We ran HSEsol on ZrRhNiCu intermetallic (#47) and found that its transverse acoustic velocity v_T in polycrystalline form is 3.067 km/s and its Debye temperature derived from elastic moduli is 427.4 K. We ran DFT-PBEsol on francium cesium lead fluoride (FrCsPb2F6) (#225) and found that its transverse acoustic velocity v_T in polycrystalline form is 1.644 km/s and its Debye temperature derived from elastic moduli is 194.4 K. We ran DFT-PBEsol on cesium potassium gold arsenide (CsKAuAs) (#40) and found that its transverse acoustic velocity v_T in polycrystalline form is 1.093 km/s and its Debye temperature derived from elastic moduli is 114.8 K. When Ga2Hf8SiGe (#89) is calculated with SevenNet-0 (machine-learned potential), the transverse acoustic velocity v_T in polycrystalline form is 1.710 km/s and the Debye temperature derived from elastic moduli is 213.3 K. We ran DFT-PBEsol on lithium chromium molybdenum oxide (Li3CrMo2O6) (#12) (remark: not the ground state; doubtful) and found that its transverse acoustic velocity v_T in polycrystalline form is 3.967 km/s and its Debye temperature derived from elastic moduli is 636.3 K. When Nb3VPt6Zn2 intermetallic (#107) is calculated with SevenNet-0 (machine-learned potential), the transverse acoustic velocity v_T in polycrystalline form is 1.418 km/s and the Debye temperature derived from elastic moduli is 191.1 K. When Ag3NaBr3I (#123) is calculated with DFT-PBEsol, the transverse acoustic velocity v_T in polycrystalline form is 1.391 km/s and the Debye temperature derived from elastic moduli is 160.6 K. When SnHf2SiO8 (C2/m) is calculated with DFT-PBEsol, the transverse acoustic velocity v_T in polycrystalline form is 3.793 km/s and the Debye temperature derived from elastic moduli is 562.8 K. We ran PET-OMAD-S (machine-learned potential) on LuSc3Zn2In2 intermetallic (#107) and found that its transverse acoustic velocity v_T in polycrystalline form is 2.211 km/s and its Debye temperature derived from elastic moduli is 269.2 K. We ran DFT (r2SCAN) on CuCo5 intermetallic (#189) and found that its transverse acoustic velocity v_T in polycrystalline form is 3.043 km/s and its Debye temperature derived from elastic moduli is 459.5 K. When Ga4PAs3 (#6) is calculated with DFT-PBEsol, the transverse acoustic velocity v_T in polycrystalline form is 2.980 km/s and the Debye temperature derived from elastic moduli is 351.4 K. We ran DFT-PBEsol on Gd3As2Bi (#164) and found that its transverse acoustic velocity v_T in polycrystalline form is 2.134 km/s and its Debye temperature derived from elastic moduli is 236.9 K. We ran PET-OMAD-S (machine-learned potential) on hafnium zirconium hydride (HfZrH4) (#123) and found that its transverse acoustic velocity v_T in polycrystalline form is 1.612 km/s and its Debye temperature derived from elastic moduli is 265.0 K. When strontium bismuth indium sulfide (Sr2BiInS5) (#36) is calculated with DFT-PBEsol, the transverse acoustic velocity v_T in polycrystalline form is 2.229 km/s and the Debye temperature derived from elastic moduli is 255.0 K. We ran PET-MAD-S 1.6 (machine-learned potential) on TaNbMo8 (P-1) and found that its transverse acoustic velocity v_T in polycrystalline form is 2.945 km/s and its Debye temperature derived from elastic moduli is 386.4 K. When AlInB2N4 (#6) is calculated with DFT (r2SCAN), the transverse acoustic velocity v_T in polycrystalline form is 4.386 km/s and the Debye temperature derived from elastic moduli is 701.9 K. When TiCuAg (P63/mmc) is calculated with EAM (force field), the transverse acoustic velocity v_T in polycrystalline form is 1.908 km/s and the Debye temperature derived from elastic moduli is 254.2 K. We ran PET-OMAD-S+D3(BJ) (machine-learned potential) on GaKGeSe2S2 (#5) and found that its transverse acoustic velocity v_T in polycrystalline form is 1.696 km/s and its Debye temperature derived from elastic moduli is 192.0 K. When Pd9Al2In intermetallic (#71) is calculated with DFT-PBEsol, the transverse acoustic velocity v_T in polycrystalline form is 2.182 km/s and the Debye temperature derived from elastic moduli is 298.6 K. We ran DFT-PBEsol on Ba3SSe2 (#71) and found that its transverse acoustic velocity v_T in polycrystalline form is 2.201 km/s and its Debye temperature derived from elastic moduli is 224.9 K. When Al3Zn3Sb2AsSe3 (#8) is calculated with PET-MAD-S 1.6 (machine-learned potential), the transverse acoustic velocity v_T in polycrystalline form is 2.556 km/s and the Debye temperature derived from elastic moduli is 289.1 K. When Zn2HgMg3S2Se4 (#1) is calculated with DFT-PBEsol, the transverse acoustic velocity v_T in polycrystalline form is 2.053 km/s and the Debye temperature derived from elastic moduli is 238.2 K. We ran GAM on AgCuAlGaTe4 (I-4) and found that its transverse acoustic velocity v_T in polycrystalline form is 1.871 km/s and its Debye temperature derived from elastic moduli is 196.2 K. We ran DFT-PBEsol on Zn2HgSeTe2 (#44) and found that its transverse acoustic velocity v_T in polycrystalline form is 1.792 km/s and its Debye temperature derived from elastic moduli is 196.8 K.